First-principles data

According to r2SCAN meta-GGA, Ag1 Co2 Mg2 Zn5 (space group P4/mbm) has a magnetic moment of 0.0 μB/atom. At the r2SCAN meta-GGA level, Co8PdS8 (space group Fm-3m) shows a magnetic moment of 0.0 μB/atom. At the r²SCAN+U+rVV10 level, MnF4 (manganese(IV) fluoride) (space group Cmce) shows a magnetic moment of 0.0 μB/atom. According to r2SCAN meta-GGA, bilayer nickelate La-326 has a magnetic moment of 0.0 μB/atom. According to r2SCAN meta-GGA, As1 P1 U1 (space group P4/nmm) has a magnetic moment of 0.0 μB/atom. According to r²SCAN+rVV10, Cr1 S4 Ta1 (space group P2/m) has a magnetic moment of 0.0 μB/atom. At the r2SCAN meta-GGA level, MnCo2 (space group Cmcm) shows a magnetic moment of 2.3 μB/atom. According to r²SCAN+rVV10, Hf2 S6 U1 (space group C2/m) has a magnetic moment of 0.2 μB/atom. According to r²SCAN+rVV10, Ba6Pd2Ga (space group Fmmm) has a magnetic moment of 0.0 μB/atom. According to r²SCAN+rVV10, C1 Fe1 La1 (space group Fmmm) has a magnetic moment of 0.0 μB/atom. According to r2SCAN meta-GGA, Gd2SiO5 (gadolinium orthosilicate) (space group C2/c) has a magnetic moment of 0.0 μB/atom. According to r²SCAN+rVV10, C7H11MnN2O4P (space group P21) has a magnetic moment of 0.0 μB/atom.